DFT results

| Formula | Case | Functional | Remark | ΔG⦵ at 25 °C [kJ/mol] |
|---|---|---|---|---|
| the aqueous conversion of [BiCl3(H2O)3] (octahedral, singlet) to [BiCl3(H2O)] (seesaw, singlet) | balanced by liquid water | r²SCAN-D4/SMD//B3LYP-D4 with no outer waters | not checked against measurements | -5.4 |
| aqueous conversion of [TiF3(OH)2]⁻ (trigonal bipyramidal, singlet) to [TiF3(OH)2(H2O)]⁻ (octahedral, singlet) | balanced by liquid water | ωB97M-V/SMD//B3LYP-D4 with 12 explicit outer waters and a learned potential's vibrations | not checked against measurements; unsure by about 10 kJ/mol | 0.0 |
| aqueous conversion of [Ti(C5H8NO2)(OH)3(H2O)] (distorted octahedral, singlet, ligand bound by 1 amine N and 1 carboxyl O) to [Ti(C5H8NO2)(OH)3] (trigonal bipyramidal, singlet, ligand bound by 1 amine N and 1 carboxyl O) | balanced by liquid water; ligand, in any protonation state: L-prolinate | ωB97M-V/SMD//B3LYP-D4 with no outer waters | not checked against measurements | 10.3 |
| aqueous conversion of [Ag(C6H5N3)(H2O)3]⁺ (roughly tetrahedral, singlet, ligand bound by 1 ring N, protonated at ring N) to [Ag(C6H5N3)(H2O)2]⁺ (T-shaped, singlet, ligand bound by 1 ring N, protonated at ring N) | balanced by liquid water; ligand, in any protonation state: benzotriazole | PBE0-D3(BJ)/SMD//B3LYP-D4 with no outer waters | not checked against measurements; a structure keeps a stray imaginary mode | -23.3 |
| the aqueous conversion of [Ca(C2O4)(H2O)6] (dodecahedral, singlet, ligand bound by 2 carboxyl O) to [Ca(C2O4)(H2O)5] (pentagonal bipyramidal, singlet, ligand bound by 2 carboxyl O) | balanced by liquid water; ligand, in any protonation state: oxalate | ωB97M-V/SMD//B3LYP-D4 with no outer waters | not checked against measurements | -8.2 |
| aqueous conversion of [Co(HO2)3(H2O)3]⁻ (octahedral, quartet, ligand bound by 3 O, protonated at O ×3) to [Co(HO2)3(H2O)2]⁻ (trigonal bipyramidal, quartet, ligand bound by 3 O, protonated at O ×3) | balanced by liquid water; ligand, in any protonation state: peroxide | ωB97M-V/SMD//B3LYP-D4 with no outer waters | not checked against measurements | -11.3 |
| aqueous conversion of [Cu(HS)(H2O)4]⁺ (square pyramidal, doublet) to [Cu(HS)(H2O)5]⁺ (octahedral, doublet) | balanced by liquid water; ligand, in any protonation state: sulfide | r²SCAN-D4/SMD//B3LYP-D4 with no outer waters | not checked against measurements | 1.3 |
| aqueous conversion of [Ce(C3H2O4)(OH)(H2O)6] (dodecahedral, doublet, ligand bound by 1 carboxyl O) to [Ce(C3H2O4)(OH)(H2O)3] (octahedral, doublet, ligand bound by 2 carboxyl O) | balanced by liquid water; ligand, in any protonation state: malonate | LC-ωPBE-D3(BJ)/SMD//B3LYP-D4 with no outer waters | not checked against measurements | -26.6 |
| aqueous conversion of [Sn(C3H4N2)(H2O)3]²⁺ (seesaw, singlet, ligand bound by 1 ring N, protonated at ring N) to [Sn(C3H4N2)(H2O)4]²⁺ (square pyramidal, singlet, ligand bound by 1 ring N, protonated at ring N) | balanced by liquid water; ligand, in any protonation state: pyrazole | ωB97M-V/SMD//B3LYP-D4 with 12 explicit outer waters and a learned potential's vibrations | not checked against measurements; unsure by about 10 kJ/mol | 9.0 |
| aqueous conversion of [MoO2(C2HO4)2(H2O)2] (distorted octahedral, singlet, ligand bound by 2 carboxyl O, protonated at carboxyl O ×2) to [MoO2(C2HO4)2] (octahedral, singlet, ligand bound by 4 carboxyl O, protonated at carboxyl O ×2) | balanced by liquid water; ligand, in any protonation state: oxalate | PBE0-D3(BJ)/SMD//B3LYP-D4 with no outer waters | not checked against measurements | -29.0 |
| aqueous conversion of [FeCl(OH)(H2O)4] (octahedral, quintet) to [FeCl(OH)(H2O)3] (trigonal bipyramidal, quintet) | balanced by liquid water | ωB97M-V/SMD//B3LYP-D4 with 12 explicit outer waters and a learned potential's vibrations | not checked against measurements; unsure by about 10 kJ/mol | 15.0 |
| the aqueous conversion of [Ce(HO2)2(H2O)5]²⁺ (distorted tricapped trigonal prismatic, singlet, ligand bound by 2 O and 2 OH, protonated at coordinated O ×2) to [Ce(HO2)2(H2O)4]²⁺ (dodecahedral, singlet, ligand bound by 2 O and 2 OH, protonated at coordinated O ×2) | balanced by liquid water; ligand, in any protonation state: peroxide | ωB97M-V/SMD//B3LYP-D4 with no outer waters | not checked against measurements | 1.8 |
| aqueous conversion of [TiO(C3H2O4)(H2O)3] (distorted octahedral, singlet, ligand bound by 2 carboxyl O) to [Ti(C3H3O4)(OH)3(H2O)] (octahedral, singlet, ligand bound by 2 carboxyl O, protonated at carboxyl O) | balanced by liquid water; ligand, in any protonation state: malonate | ωB97M-V/SMD//B3LYP-D4 with no outer waters | not checked against measurements | 8.1 |
| aqueous conversion of [Fe(C2H3O2)(H2O)5]⁺ (octahedral, quintet, ligand bound by 1 carboxyl O) to [Fe(C2H3O2)(H2O)4]⁺ (octahedral, quintet, ligand bound by 2 carboxyl O) | balanced by liquid water; ligand, in any protonation state: acetate | r²SCAN-D4/SMD//B3LYP-D4 with no outer waters | not checked against measurements | 2.2 |
| aqueous conversion of [Fe(C6H4O2)2(H2O)2]⁻ (distorted octahedral, sextet, ligand bound by 4 phenolic O) to [Fe(C6H4O2)2(H2O)]⁻ (trigonal bipyramidal, sextet, ligand bound by 4 phenolic O) | balanced by liquid water; ligand, in any protonation state: catecholate | ωB97M-V/SMD//B3LYP-D4 with no outer waters | not checked against measurements | 8.0 |
| aqueous conversion of C6H8NO6⁻ (singlet, protonated at amine N and carboxyl O) to C6H8NO6⁻ (singlet, closed by a hydrogen bond from an acidic OH to another of its oxygens, protonated at carboxyl O ×2) | ligand, in any protonation state: nitrilotriacetate | ωB97M-V/SMD//B3LYP-D4 with 12 explicit outer waters and a learned potential's vibrations | not checked against measurements; unsure by about 10 kJ/mol | 26.0 |
| the aqueous conversion of [Ni(C3H4N2)(OH)(H2O)4]⁺ (octahedral, triplet, ligand bound by 1 ring N, protonated at ring N) to [Ni(C3H4N2)(OH)(H2O)3]⁺ (square pyramidal, triplet, ligand bound by 1 ring N, protonated at ring N) | balanced by liquid water; ligand, in any protonation state: pyrazole | r²SCAN-D4/SMD//B3LYP-D4 with no outer waters | not checked against measurements | 20.6 |
| the aqueous conversion of [ZnF2(H2O)4] (octahedral, singlet) to [ZnF2(H2O)3] (trigonal bipyramidal, singlet) | balanced by liquid water | ωB97M-V/SMD//B3LYP-D4 with 12 explicit outer waters and a learned potential's vibrations | not checked against measurements; unsure by about 10 kJ/mol | 5.0 |
| the aqueous conversion of [WO(HO2)(H2O2)(O2)(OH)] (roughly pentagonal bipyramidal, singlet, ligand bound by 3 O and 2 OH, protonated at O and coordinated O ×2) to [WO(HO2)2(O2)(H2O)] (pentagonal bipyramidal, singlet, ligand bound by 4 O and 1 OH, protonated at O and coordinated O) | balanced by liquid water; ligand, in any protonation state: peroxide | ωB97M-V/SMD//B3LYP-D4 with no outer waters | not checked against measurements | 1.3 |
| aqueous conversion of [Bi(NO3)(H2O)7]²⁺ (square antiprismatic, singlet, ligand bound by 1 O) to [Bi(NO3)(H2O)6]²⁺ (dodecahedral, singlet, ligand bound by 2 O) | balanced by liquid water; ligand, in any protonation state: nitrate | r²SCAN-D4/SMD//B3LYP-D4 with no outer waters | not checked against measurements | -3.7 |
| the aqueous conversion of [Pb(NH3)2(H2O)2]²⁺ (distorted seesaw, singlet) to [Pb(NH3)2(H2O)]²⁺ (trigonal pyramidal, singlet) | balanced by liquid water | LC-ωPBE-D3(BJ)/SMD//B3LYP-D4 with no outer waters | not checked against measurements | 0.2 |
| aqueous conversion of [Co(SO4)(H2O)5] (octahedral, quartet, ligand bound by 1 sulfuryl O) to [Co(SO4)(H2O)4] (octahedral, quartet, ligand bound by 2 sulfuryl O) | balanced by liquid water; ligand, in any protonation state: sulfate | ωB97M-V/SMD//B3LYP-D4 with no outer waters | not checked against measurements | 7.3 |
| the aqueous conversion of [As(H2PO4)(OH)2] (trigonal pyramidal, singlet, ligand bound by 1 phosphoryl O, protonated at phosphoryl O ×2) to [As(H2PO4)(OH)2(H2O)] (seesaw, singlet, ligand bound by 1 phosphoryl O, protonated at phosphoryl O ×2) | balanced by liquid water; ligand, in any protonation state: phosphate | LC-ωPBE-D3(BJ)/SMD//B3LYP-D4 with no outer waters | not checked against measurements | 18.3 |
| aqueous conversion of [Fe(C2H4O7P2)(H2O)4]²⁻ (octahedral, quintet, ligand bound by 2 phosphoryl O, protonated at alcohol O) to [Fe(C2H5O7P2)(OH)(H2O)]²⁻ (tetrahedral, quintet, ligand bound by 2 phosphoryl O, protonated at alcohol O and phosphoryl O) | balanced by liquid water; ligand, in any protonation state: 1-hydroxyethane-1,1-diphosphonate | PBE0-D3(BJ)/SMD//B3LYP-D4 with no outer waters | not checked against measurements | -4.1 |